1. NdCuSb2 in P4/nmm: DFT (r2SCAN) superconducting gap Δ neglecting 4f magnetic moments 0.042 meV, London penetration depth λL without 4f magnetic moments 47 nm, coherence length in the absence of 4f local moments 2900 nm, electronic heat capacity coefficient renormalised by electron-phonon coupling 4.3 mJ/(K² mol of formula units), Fermi-level density of states g(EF) summed over spin 0.32 per eV per atom, unscreened plasma energy ħω_pl 5.0 eV
2. Ho2Mo2C3 in C2/m: DFT (r2SCAN) superconducting gap Δ neglecting 4f magnetic moments 0.20 meV, pairing gap spread in the absence of 4f magnetic moments 70 %, London penetration depth λL without 4f magnetic moments 92 nm, coherence length in the absence of 4f local moments 210 nm, electronic heat capacity coefficient renormalised by electron-phonon coupling 10 mJ/(K² mol of formula units), Fermi-level density of states g(EF) summed over spin 0.42 per eV per atom
3. TbNiAl in P-62m: DFT (r2SCAN) superconducting gap Δ neglecting 4f magnetic moments 0.15 meV, pairing gap spread in the absence of 4f magnetic moments 30 %, London penetration depth λL without 4f magnetic moments 66 nm, coherence length in the absence of 4f local moments 330 nm, electronic heat capacity coefficient renormalised by electron-phonon coupling 7.8 mJ/(K² mol of formula units), Fermi-level density of states g(EF) summed over spin 0.73 per eV per atom